Simulation summary

r²SCAN gives tetragonal LaSc₂Ag₂ (P4/mbm) a mean Bader basin volume (La) of 29.8 Å³, a mean Bader basin volume (Sc) of 14.6 Å³ and a mean Bader basin volume (Ag) of 30.5 Å³.

r²SCAN gives Sr2Ag3ZnGe4 (P-4m2) a mean Bader basin volume (Sr) of 19.2 Å³, a mean Bader basin volume (Ag) of 22.2 Å³, a mean Bader basin volume (Zn) of 17.0 Å³ and a mean Bader basin volume (Ge) of 23.0 Å³.

r²SCAN predicts that Mn3Rh5 (Amm2) has a mean Bader basin volume (Mn) of 10.5 Å³ and a mean Bader basin volume (Rh) of 15.7 Å³.

r²SCAN predicts that tetragonal Nb₁₄MoZn (P4/mmm) has a mean Bader basin volume (Nb) of 17.6 Å³, a mean Bader basin volume (Mo) of 19.0 Å³ and a mean Bader basin volume (Zn) of 17.2 Å³.

r²SCAN gives monoclinic Mn₅S₈ (C2/m) a mean Bader basin volume (Mn) of 9.6 Å³ and a mean Bader basin volume (S) of 23.7 Å³.

r²SCAN predicts that orthorhombic LaPd₅Sn₂ (Immm) has a mean Bader basin volume (La) of 20.0 Å³, a mean Bader basin volume (Pd) of 19.5 Å³ and a mean Bader basin volume (Sn) of 20.2 Å³.

r²SCAN predicts that Sc4Ni5Zn (P4/mmm) has a mean Bader basin volume (Sc) of 10.7 Å³, a mean Bader basin volume (Ni) of 18.4 Å³ and a mean Bader basin volume (Zn) of 12.7 Å³.

r²SCAN predicts that tetragonal ordered MnNi₂Ga₀.₅Al₀.₅ (P4/mmm) has a mean Bader basin volume (Mn) of 10.8 Å³, a mean Bader basin volume (Ni) of 13.9 Å³, a mean Bader basin volume (Ga) of 12.4 Å³ and a mean Bader basin volume (Al) of 6.3 Å³.

r2SCAN+U+rVV10 gives triclinic RbHgFe₂I₈ (P1) a mean Bader basin volume (Rb) of 29.0 Å³, a mean Bader basin volume (Hg) of 26.2 Å³, a mean Bader basin volume (Fe) of 15.1 Å³ and a mean Bader basin volume (I) of 50.4 Å³.

r2SCAN+rVV10 predicts that C22H42Cl4N4Pd (C2/m) has a mean Bader basin volume (N) of 10.9 Å³, a mean Bader basin volume (H) of 6.4 Å³, a mean Bader basin volume (Pd) of 21.9 Å³, a mean Bader basin volume (C) of 8.9 Å³ and a mean Bader basin volume (Cl) of 31.6 Å³.

r²SCAN gives orthorhombic Hf₂Cu₃Ga (Fmmm) a mean Bader basin volume (Hf) of 14.4 Å³, a mean Bader basin volume (Cu) of 15.6 Å³ and a mean Bader basin volume (Ga) of 17.3 Å³.

r²SCAN gives monoclinic EuI₃O₉ (P2₁/c) a mean Bader basin volume (Eu) of 14.8 Å³, a mean Bader basin volume (I) of 16.1 Å³ and a mean Bader basin volume (O) of 14.9 Å³.

r²SCAN predicts that monoclinic MnPd₆Ga₃ (P2₁/m) has a mean Bader basin volume (Mn) of 11.9 Å³, a mean Bader basin volume (Pd) of 16.6 Å³ and a mean Bader basin volume (Ga) of 11.8 Å³.

r²SCAN predicts that tetragonal BiCu₂AlS₄ (I4̄2m) has a mean Bader basin volume (Bi) of 25.8 Å³, a mean Bader basin volume (Cu) of 14.4 Å³, a mean Bader basin volume (Al) of 5.3 Å³ and a mean Bader basin volume (S) of 27.1 Å³.

r2SCAN+rVV10 predicts that orthorhombic Ca₃InBi₂N (Immm) has a mean Bader basin volume (Ca) of 14.4 Å³, a mean Bader basin volume (In) of 20.6 Å³, a mean Bader basin volume (Bi) of 49.2 Å³ and a mean Bader basin volume (N) of 15.9 Å³.

r²SCAN predicts that La2Mg4PdCu (Amm2) has a mean Bader basin volume (La) of 27.5 Å³, a mean Bader basin volume (Mg) of 13.4 Å³, a mean Bader basin volume (Pd) of 42.4 Å³ and a mean Bader basin volume (Cu) of 38.0 Å³.

r2SCAN+rVV10 predicts that tetragonal LiBaInSb₂ (I4̄m2) has a mean Bader basin volume (Li) of 3.9 Å³, a mean Bader basin volume (Ba) of 30.0 Å³, a mean Bader basin volume (In) of 26.9 Å³ and a mean Bader basin volume (Sb) of 44.0 Å³.

r2SCAN+rVV10 predicts that monoclinic Ag₂PbCl₆ (C2/c) has a mean Bader basin volume (Ag) of 17.1 Å³, a mean Bader basin volume (Pb) of 25.1 Å³ and a mean Bader basin volume (Cl) of 28.1 Å³.

r2SCAN+rVV10 predicts that orthorhombic BiNpCl₂F₆ (Pmmn) has a mean Bader basin volume (Bi) of 20.6 Å³, a mean Bader basin volume (Np) of 15.1 Å³, a mean Bader basin volume (Cl) of 30.6 Å³ and a mean Bader basin volume (F) of 15.2 Å³.

r²SCAN gives cubic MnAgAuAl (F4̄3m) a mean Bader basin volume (Mn) of 11.5 Å³, a mean Bader basin volume (Ag) of 19.1 Å³, a mean Bader basin volume (Au) of 24.8 Å³ and a mean Bader basin volume (Al) of 8.9 Å³.

r2SCAN+rVV10 gives monoclinic RbNa₅I₆ (C2/m) a mean Bader basin volume (Rb) of 27.4 Å³, a mean Bader basin volume (Na) of 10.6 Å³ and a mean Bader basin volume (I) of 57.4 Å³.

r²SCAN predicts that rhombohedral KLaO₂ (R3̄m) has a mean Bader basin volume (K) of 20.1 Å³, a mean Bader basin volume (La) of 19.4 Å³ and a mean Bader basin volume (O) of 17.4 Å³.

r²SCAN gives orthorhombic NaBaZrF₇ (Pnma) a mean Bader basin volume (Na) of 8.2 Å³, a mean Bader basin volume (Ba) of 22.6 Å³, a mean Bader basin volume (Zr) of 9.6 Å³ and a mean Bader basin volume (F) of 14.1 Å³.

r²SCAN gives rhombohedral Cu₄Ga₃ (R3̄) a mean Bader basin volume (Cu) of 12.6 Å³ and a mean Bader basin volume (Ga) of 13.6 Å³.